[HSE06-D3//r2SCAN+rVV10] W(CO)6 on clean MgO(100), adsorbed as the whole molecule, 0.71 per square nanometre (remark: not checked against measurements): energy of adsorption, negative when adsorption is favorable = -0.89 eV
[RPA@PBEsol//r2SCAN+rVV10] H2S at the H-terminated 4H-SiC(000-1) surface, one H atom per topmost C, adsorbed as the whole molecule, 1.02 per square nanometre (remark: not checked against measurements): energy of adsorption, negative when adsorption is favorable = -0.10 eV
[vdW-DF2] CH2 adsorbed on bare Ir(111), coverage 0.98 per nm², intact (remark: the same calculation in r2SCAN+rVV10 missed its lab check; at best metastable, as a reacted form is lower in r2SCAN+rVV10): energy of adsorption, negative when adsorption is favorable = -3.76 eV
[r2SCAN+rVV10//rev-vdW-DF2] Al(CH3CH(CH3)O)I2 adsorbed on Al-terminated γ-TiAl(110) (remark: the same calculation in rev-vdW-DF2 missed its lab check; some starts fell apart, so it may be short-lived; the slab's lower magnetic state isn't used): Ead (negative = bound) = -3.02 eV, formation energy w.r.t. Al(s) + CH4(g) + H2O(g) + HI(g) + H2(g) = -3.35 eV
[RPBE-D3//r2SCAN+rVV10] WCl5 on Si0.5Ge0.5(100)-(2×1):H, one H on every dimer atom, adsorbed as the whole molecule, 0.82 per square nanometre (remark: not checked against measurements; one random arrangement of the alloy): energy of adsorption, negative when adsorption is favorable = -0.90 eV
[RPBE-D3//r2SCAN+rVV10] H2O2 adsorbed on OH-terminated amorphous Al2O3 (7.2 OH nm⁻²), adsorbed as the whole molecule, 0.90 per square nanometre (remark: not checked against measurements; one small patch, and a learned potential made the glass; the surface is metastable, as it has a lower form): energy of adsorption, negative when adsorption is favorable = -1.12 eV
[CCSD(T)-corrected RPA+rSE//r2SCAN+rVV10] AlMe3 adsorbed on Si(111), with one CH3 on each top Si atom, coverage 0.87 per nm², intact (remark: not checked against measurements; counts from the monomer, though the vapour can be largely dimers): energy of adsorption, negative when adsorption is favorable = -0.40 eV
[rev-vdW-DF2] H2S on clean TiC(100), adsorbed as the whole molecule, 0.82 per square nanometre (remark: the same calculation in r2SCAN+rVV10 missed its lab check; at best metastable, as a reacted form is lower in r2SCAN+rVV10): energy of adsorption, negative when adsorption is favorable = -0.52 eV
[rev-vdW-DF2//r2SCAN+rVV10] NH3 adsorbed on AlN(10-10), with one F on each top Al and one H on each top N, coverage 1.08 per nm², intact (remark: not checked against measurements): energy of adsorption, negative when adsorption is favorable = -0.61 eV
[r2SCAN+rVV10] SiI4/β-Si3N4(0001) with 6.0 NH2 and 6.0 NH per nm², adsorbed as the whole molecule, 0.67 per square nanometre (remark: not checked against measurements): energy of adsorption, negative when adsorption is favorable = -0.54 eV
[r2SCAN+rVV10] Zr(NEtMe)4 adsorbed on bare Ge(100), with buckled dimers (p(2×2)), adsorbed as the whole molecule, 0.39 per square nanometre (remark: this method missed its lab check): energy of adsorption, negative when adsorption is favorable = -2.81 eV
[HSE06-D3//r2SCAN+rVV10] Si2Cl6 adsorbed on bare monoclinic HfO2(-111), coverage 0.76 per nm², intact (remark: not checked against measurements; at best metastable, as a reacted form is lower in r2SCAN+rVV10): energy of adsorption, negative when adsorption is favorable = -2.82 eV
[RPBE-D3//r2SCAN+rVV10] GeH4 on the siloxane-terminated α-quartz SiO2(0001) surface, adsorbed as the whole molecule, 0.70 per square nanometre (remark: not checked against measurements): energy of adsorption, negative when adsorption is favorable = -0.20 eV
[rev-vdW-DF2//r2SCAN+rVV10] clean beta-phase Ga2O3(010) substrate after SF6 adsorption, adsorbed as the whole molecule, 0.73 per square nanometre (remark: not checked against measurements; the surface is metastable, as it has a lower form): energy of adsorption, negative when adsorption is favorable = -0.26 eV
[RPBE-D3//r2SCAN+rVV10] ClF3 adsorbate on a hydroxylated monoclinic ZrO2(-111) surface with a bridging OH coverage of 4.5 per nm², adsorbed as the whole molecule, 0.75 per square nanometre (remark: not checked against measurements; at best metastable, as a reacted form is lower in r2SCAN+rVV10): energy of adsorption, negative when adsorption is favorable = -1.23 eV
[RPBE] SiH2/H(1 ML, fcc)/Ru(0001), adsorbed as the whole molecule, 0.99 per square nanometre (remark: not checked against measurements; a bond of the surface opens): energy of adsorption, negative when adsorption is favorable = -2.57 eV
[rev-vdW-DF2//r2SCAN+rVV10] CO adsorbate on a fluorinated wurtzite-type ZnO(10-10) slab, 11.9 F atoms/nm², adsorbed as the whole molecule, 0.75 per square nanometre (remark: not checked against measurements; the surface is metastable, as it has a lower form; a bond of the surface opens): energy of adsorption, negative when adsorption is favorable = -0.24 eV
[r2SCAN+rVV10//rev-vdW-DF2] CH4 adsorbed on the mixed aluminum/nickel-terminated (110) face of NiAl already covered with 5.3 CH3 species per square nanometer, A = 0.94 nm² (remark: the same calculation in rev-vdW-DF2 missed its lab check on clean surfaces): Ead (negative = bound) = -0.17 eV, adsorption energy relative to that on the clean surface (positive = destabilized) = -0.04 eV
[RPBE-D3//r2SCAN+rVV10] TiCl4 adsorbed on fluorinated anatase TiO2(101), with 5.2 terminal F and 5.2 bridging F per nm², coverage 0.86 per nm², intact (remark: not checked against measurements): energy of adsorption, negative when adsorption is favorable = -0.39 eV
[RPBE//rev-vdW-DF2] N2H4 on O/Mo(110) at an O precoverage of 8.0 atoms/nm², A = 1.12 nm² (remark: the same calculation in rev-vdW-DF2 missed its lab check on clean surfaces): Ead (negative = bound) = -0.79 eV, adsorption energy relative to that on the clean surface (positive = destabilized) = 0.13 eV
[r2SCAN+rVV10] NH2 precursor or reactant on an unpassivated cubic TaN (100) surface, distorted, adsorbed as the whole molecule, 0.65 per square nanometre (remark: this method missed its lab check; the thin slab distorts; the surface is metastable, as it has a lower form): energy of adsorption, negative when adsorption is favorable = -3.73 eV
[rev-vdW-DF2] SF6 adsorbed on bare RuAl(110), coverage 1.00 per nm², intact (remark: the same calculation in r2SCAN+rVV10 missed its lab check; at best metastable, as a reacted form is lower in r2SCAN+rVV10): energy of adsorption, negative when adsorption is favorable = -0.21 eV
[optB88-vdW//rev-vdW-DF2] HiPr-amd adsorbed on Ni/Si-terminated NiSi(111), HiPr-amd: N,N'-diisopropylacetamidine (remark: the same calculation in rev-vdW-DF2 missed its lab check): Ead (negative = bound) = -2.41 eV, formation energy (gas-phase references: CH4, NH3, H2) = 4.22 eV
[rev-vdW-DF2] B(OMe)3 adsorbed on bare Cu(111), adsorbed as the whole molecule, 1.14 per square nanometre (remark: the same calculation in r2SCAN+rVV10 missed its lab check): energy of adsorption, negative when adsorption is favorable = -0.56 eV